First-principles data

compound; symmetry; functional; result
Ba2Pt2In3Sn; Cm, monoclinic; DFT-r2SCAN; "mean Bader charge on barium atoms 1.25 e; mean Bader charge on platinum atoms -1.40 e; mean Bader charge on indium atoms 0.09 e; mean Bader charge on tin atoms 0.01 e"
CuRu2O6; P321, trigonal; DFT-r2SCAN; "volume magnetization μ0M 0.14 T; spin polarization of the density of states at the Fermi level -48 %"
Sc2Sb; I4/mmm, tetragonal; DFT-r2SCAN; "minimum Sc–Sb interatomic distance 2.94 Å; shortest Sc–Sc bond length 2.99 Å"
MnV4O12; C2; r2SCAN+U shifted to the HSE06 gap; "long-wavelength limit of the optical refractive index n∞ 2.20; ion-clamped dielectric constant 4.86; real part of the complex refractive index at 589 nm 2.32; optical anisotropy Δn in the long-wavelength limit 0.097; birefringence Δn at 589 nm 0.103; Abbe coefficient 13"
Sc2MgNbC; P4/mmm, tetragonal; DFT-r2SCAN; "Im ε_inter at ħω = 3 eV 14; Im ε_inter at ħω = 5 eV 8.2"
Ca4Cu3Ga; Pmm2, orthorhombic; DFT-r2SCAN; "G-modulus 17.1 GPa; E-modulus 44.7 GPa; negative ratio of transverse to axial strain 0.31; mass per unit volume 3.58 g/cc; hydrostatic bulk modulus 38.3 GPa; universal anisotropy 1.2"
Sr2GeO4; P21/m, monoclinic; DFT-r2SCAN; B0 63 GPa
Ba4GeAt4; C2/m, monoclinic; r2SCAN+rVV10; average volume per atom 48.3 A^3/atom